First-principles data

formula & symmetry & method & result \\
\hline
Cs(C2HO4)(C2H2O4)·2H2O & P-1, No. 2 & r2SCAN+rVV10 & electron density-of-states effective mass 7.6 m₀; effective density of states for electrons at T = 300 K 5.3e+20 cm^-3; energy difference between the first and second conduction bands 0.30 eV; effective mass of holes 21 m₀; hole density-of-states effective mass 13 m₀; effective density of states at the valence band edge at 300 K 1.1e+21 cm^-3 \\
PaNI & R-3m & r2SCAN+rVV10 & calculated bandgap energy 0.62 eV \\
C2H2Cl2Cu2N3 & Pnna, No. 52 & r2SCAN+rVV10 & Vzz at the C nucleus -2.12 ×10²¹ V/m²; ηQ(C) 0.41; Vzz at the H nucleus 2.90 ×10²¹ V/m²; ηQ(H) 0.09; absolute value of the nuclear quadrupole coupling constant of hydrogen 0.201 MHz; highest zero-field quadrupole resonance frequency of the H nuclei 0.155 MHz \\
Pt2Pd4Ni & Cmmm, No. 65 & r2SCAN & magnetisation μ0M 0.24 T; Fermi-level spin polarization -20 % \\
GaLa4SiN & Cmcm, No. 63 & r2SCAN & density of states at the Fermi energy 0.49 per eV per atom \\
HfTiCSb & P63mc & r2SCAN & absolute value of the nuclear quadrupole coupling constant of titanium 6.32 MHz; highest zero-field quadrupole resonance frequency of the Ti nuclei 1.35 MHz; Vzz at the C nucleus 0.14 ×10²¹ V/m²; ηQ(C) 0.00; Vzz at the Sb nucleus -21.0 ×10²¹ V/m²; ηQ(Sb) 0.00 \\
V4GeC2 & Cmcm, No. 63 & r2SCAN & cell volume per atom 11.2 A^3/atom \\
Na5AmNbP4 & Cc & r2SCAN & valence band edge splitting ΔEv between spin channels 1.13 eV; opposite-spin conduction band edge above the CBM 0.39 eV \\